Calculated properties

- ZnGaAlGeN4 in Pc: Boltzmann transport at a constant relaxation time (r2SCAN's bands fitted to HSE06's, with spin-orbit coupling) maximum n-type power factor along the best axis at 600 K (τ = 10 fs) 5.9 μW/(cm K²), peak thermoelectric power factor (PF) for holes at 600 K with a constant relaxation time of 10 fs 39.0 μW/(cm K²), best-axis power factor S²σ at optimal hole doping at 600 K for a relaxation time of 10 fs 47.9 μW/(cm K²), thermoelectric power for 10²¹ holes/cm³ at 600 K assuming a constant relaxation time 163 μV/K, p-type power factor anisotropy at 600 K (best-axis peak over worst-axis value at the same doping) 1.6